DFT results

compound; space group; functional; remark; result
NH4NaPO3F·H2O; Pc; r2SCAN+rVV10 and r2SCAN; signs depend on the cell's orientation; "piezoelectric constant e11 -0.04 C/m²; piezoelectric constant e12 -0.03 C/m²; piezoelectric constant e13 -0.26 C/m²; piezoelectric constant e15 -0.03 C/m²; piezoelectric constant e24 0.03 C/m²; piezoelectric constant e26 0.00 C/m²"
orthorhombic CaGaO(BO3); Ccc2; DFT (r2SCAN); signs depend on the cell's orientation; "piezoelectric constant e15 0.07 C/m²; piezoelectric constant e24 0.11 C/m²; piezoelectric constant e31 0.30 C/m²; piezoelectric constant e32 0.47 C/m²; piezoelectric constant e33 0.01 C/m²"
triclinic Sn2B2O5; P1; DFT (r2SCAN); signs depend on the cell's orientation; "piezoelectric constant e21 0.12 C/m²; piezoelectric constant e22 -0.08 C/m²; piezoelectric constant e23 0.02 C/m²; piezoelectric constant e24 0.04 C/m²; piezoelectric constant e25 -0.02 C/m²; piezoelectric constant e26 -0.14 C/m²"
orthorhombic InAl2N3; Cmc21; DFT (r2SCAN); signs depend on the cell's orientation; "piezoelectric constant e15 0.39 C/m²; piezoelectric constant e24 0.36 C/m²; piezoelectric constant e31 0.64 C/m²; piezoelectric constant e32 0.60 C/m²; piezoelectric constant e33 -1.48 C/m²"
triclinic Ni2FeGeO6; P1; r2SCAN+U and HSE06; signs depend on the cell's orientation; "piezoelectric constant e31 0.30 C/m²; piezoelectric constant e32 0.36 C/m²; piezoelectric constant e33 0.25 C/m²; piezoelectric constant e34 -0.30 C/m²; piezoelectric constant e35 0.10 C/m²; piezoelectric constant e36 -0.06 C/m²"
tetragonal LiGa(SeO3)2; I-42d; DFT (r2SCAN); signs depend on the cell's orientation; "piezoelectric constant e14 -0.21 C/m²; piezoelectric constant e36 0.04 C/m²"
MgCdSe2; Cm; r2SCAN+rVV10 and r2SCAN; signs depend on the cell's orientation; "piezoelectric constant e31 -0.23 C/m²; piezoelectric constant e32 0.10 C/m²; piezoelectric constant e33 0.14 C/m²; piezoelectric constant e35 -0.02 C/m²"
AgAlP2Se6; C2; r2SCAN+rVV10 and r2SCAN; signs depend on the cell's orientation; "piezoelectric constant e34 0.01 C/m²; piezoelectric constant e36 0.00 C/m²"
melilite-type Ba2ZnGe2O7; -; DFT (r2SCAN); signs depend on the cell's orientation; "piezoelectric constant e14 0.14 C/m²; piezoelectric constant e36 -0.04 C/m²"
tetragonal InSnMoO6; P42nm; r2SCAN+U and HSE06; signs depend on the cell's orientation; "piezoelectric constant e15 0.11 C/m²; piezoelectric constant e31 -0.07 C/m²; piezoelectric constant e33 -0.33 C/m²"
tetragonal Ag3Ga2AlSe6; I-4; DFT (r2SCAN); signs depend on the cell's orientation; "piezoelectric constant e14 -0.28 C/m²; piezoelectric constant e15 0.00 C/m²; piezoelectric constant e31 0.00 C/m²; piezoelectric constant e36 -0.03 C/m²"
monoclinic Pb3GeO5; P21; DFT (r2SCAN); signs depend on the cell's orientation; "piezoelectric constant e14 -0.09 C/m²; piezoelectric constant e16 -0.17 C/m²; piezoelectric constant e21 -0.19 C/m²; piezoelectric constant e22 -0.47 C/m²; piezoelectric constant e23 0.03 C/m²; piezoelectric constant e25 0.03 C/m²"
Sr6Y2Al4O15; C2; DFT (r2SCAN); signs depend on the cell's orientation; "piezoelectric constant e14 -0.16 C/m²; piezoelectric constant e16 0.35 C/m²; piezoelectric constant e21 0.33 C/m²; piezoelectric constant e22 0.39 C/m²; piezoelectric constant e23 -0.09 C/m²; piezoelectric constant e25 0.11 C/m²"
trigonal LaAlMoO6; P312; DFT (r2SCAN); signs depend on the cell's orientation; "piezoelectric constant e14 -1.06 C/m²; piezoelectric constant e22 0.06 C/m²"
Ruddlesden-Popper bilayer calcium ruthenate; -; PBEsol+U; signs depend on the cell's orientation; "piezoelectric constant e34 0.03 C/m²; piezoelectric constant e36 0.03 C/m²"
tetragonal Zr2Ni2InBi; I-42d; DFT (r2SCAN); signs depend on the cell's orientation; "piezoelectric constant e14 0.24 C/m²; piezoelectric constant e36 0.24 C/m²"
orthorhombic GaAl3N4; Pmn21; DFT (r2SCAN); signs depend on the cell's orientation; "piezoelectric constant e15 -0.32 C/m²; piezoelectric constant e24 -0.32 C/m²; piezoelectric constant e31 -0.53 C/m²; piezoelectric constant e32 -0.54 C/m²; piezoelectric constant e33 1.23 C/m²"
rhombohedral Nb2Ru3Si2; R3m; DFT (r2SCAN); signs depend on the cell's orientation; "piezoelectric constant e15 -0.46 C/m²; piezoelectric constant e22 0.06 C/m²; piezoelectric constant e31 -0.14 C/m²; piezoelectric constant e33 0.77 C/m²"
orthorhombic HgCdTe2; Pmn21; r2SCAN+rVV10 and r2SCAN; signs depend on the cell's orientation; "piezoelectric constant e15 -0.07 C/m²; piezoelectric constant e24 -0.06 C/m²; piezoelectric constant e31 -0.12 C/m²; piezoelectric constant e32 -0.11 C/m²; piezoelectric constant e33 0.09 C/m²"
monoclinic Ge(BF4)2; C2; r2SCAN+rVV10 and r2SCAN; signs depend on the cell's orientation; "piezoelectric constant e34 0.49 C/m²; piezoelectric constant e36 -0.06 C/m²"
AuPS2; Pm; r2SCAN+rVV10 and r2SCAN; signs depend on the cell's orientation; "piezoelectric constant e31 0.12 C/m²; piezoelectric constant e32 0.07 C/m²; piezoelectric constant e33 0.06 C/m²; piezoelectric constant e35 0.00 C/m²"
tolovkite (IrSbS); P213; DFT (r2SCAN); signs depend on the cell's orientation; piezoelectric constant e14 -0.04 C/m²
Tl2MnSnTe4; I-42m; r2SCAN+rVV10 and PBEsol+U; signs depend on the cell's orientation; "piezoelectric constant e14 0.07 C/m²; piezoelectric constant e36 0.04 C/m²"
monoclinic NbV3O8; Cm; r2SCAN+U and HSE06; signs depend on the cell's orientation; "piezoelectric constant e31 -0.21 C/m²; piezoelectric constant e32 -0.07 C/m²; piezoelectric constant e33 0.29 C/m²; piezoelectric constant e35 -0.02 C/m²"